Computed values

At the HSEsol level, AlSrF6 (Fm-3m) shows a DOS near EF (about ±0.2 eV) of 1.467 states/eV per atom.
According to r2SCAN meta-GGA, Mo3HfC2N2 (P-3m1) (in the NbMo3C2N2 lattice) has a DOS near EF (about ±0.2 eV) of 0.232 states/eV per atom.
At the DFT (PBEsol) level, WRh4 (I4/mmm) shows a DOS near EF (about ±0.2 eV) of 1.096 states/eV per atom, an arithmetic mean of the Voigt and Reuss shear moduli of 155.1 GPa, a Hill-averaged Young's modulus of 395.4 GPa, an elastic stiffness c11 of 537.6 GPa, an elastic stiffness c12 of 129.9 GPa and an elastic stiffness c13 of 205.8 GPa.
At the DFT (PBEsol) level, MoNb2HfO6 (R3) (in the HfV2MoO6 lattice) (remark: doubtful: the cells may be in different spin or electronic states, so their differences needn't come from the stated change) shows a DOS near EF (about ±0.2 eV) of 0.652 states/eV per atom.
At the rVV10 level, Pb3Se4 (C2/m) shows a DOS near EF (about ±0.2 eV) of 0.556 states/eV per atom.
According to vdW-DF-cx, CuPtB2 (I-4m2) (at 4.5 GPa) has a DOS near EF (about ±0.2 eV) of 0.265 states/eV per atom and a ⟨vF⟩ of 7.872 10⁵ m/s.
At the HSE06 hybrid DFT level, NbO (niobium monoxide) (P-6m2) shows a DOS near EF (about ±0.2 eV) of 0.382 states/eV per atom and a ⟨vF⟩ of 7.716 10⁵ m/s.
According to DFT-LDA, Au3Ag4 (Immm) (+1.2% uniaxial strain along [010]) has a DOS near EF (about ±0.2 eV) of 0.244 states/eV per atom.
At the HSE06 hybrid DFT level, GaZnLa (Ima2) shows a DOS near EF (about ±0.2 eV) of 0.348 states/eV per atom.
According to r2SCAN meta-GGA, Al5Ir4Rh (P4/mmm) has a DOS near EF (about ±0.2 eV) of 0.198 states/eV per atom.
According to HSE06 hybrid DFT, ZnCuNiMg (F-43m) has a DOS near EF (about ±0.2 eV) of 0.317 states/eV per atom, a ⟨vF⟩ of 10.50 10⁵ m/s, an arithmetic mean of the Voigt and Reuss shear moduli of 35.55 GPa, a Hill-averaged Young's modulus of 95.51 GPa, an elastic stiffness c11 of 115.2 GPa and an elastic stiffness c12 of 94.80 GPa.
According to DFT-LDA, Y3NiAl5 (P-62m) has a DOS near EF (about ±0.2 eV) of 0.347 states/eV per atom.
According to HSEsol, rock-salt zirconium carbide (under uniaxial strain of +2% in the [111] direction, other dimensions fixed) has a DOS near EF (about ±0.2 eV) of 0.106 states/eV per atom, a strain energy per atom of 7.677 meV/atom and a σ (uniaxial, tension positive) of 9.486 GPa.
According to r2SCAN+D3(BJ), Mg2SiSn (I4/mmm) has a DOS near EF (about ±0.2 eV) of 0.319 states/eV per atom and a ⟨vF⟩ of 11.63 10⁵ m/s.
At the DFT (PBEsol) level, Hf2CrN (P63/mmc) (remark: not the ground state) shows a DOS near EF (about ±0.2 eV) of 0.595 states/eV per atom, a spin polarization near the Fermi level of -9.36 %, an arithmetic mean of the Voigt and Reuss shear moduli of 93.48 GPa, a Hill-averaged Young's modulus of 233.9 GPa, an elastic stiffness c11 of 313.6 GPa and an elastic stiffness c12 of 109.6 GPa.
According to HSE06 hybrid DFT, Nb2HfSi2C5 (P3m1) has a DOS near EF (about ±0.2 eV) of 0.290 states/eV per atom.